Crystal, Functional, Remark, 0 K thermochemical threshold energy [eV]
the gas-phase dissociative electron attachment e⁻ + Si(SiH3)F3 → SiF3 + SiH3⁻, B2GP-PLYP-D3(BJ)//ωB97X-D3(BJ), not checked against measurements, 2.25
loss of H⁻ from BH3(AsH3) on gas-phase electron attachment to leave neutral BH2(AsH3), r2SCAN-D4//ωB97X-D3(BJ), not checked against measurements, 3.15
gas-phase dissociative electron attachment e⁻ + AsH2(NHMe) → AsH2⁻ + NHMe, r2SCAN-D4//ωB97X-D3(BJ), not checked against measurements, 1.12
Br atom elimination from ZrClBr2 upon gas-phase electron capture to leave the ZrClBr⁻ anion, CCSD(T)//ωB97X-D3(BJ), not checked against measurements; a ground state's spin is unsure, 2.97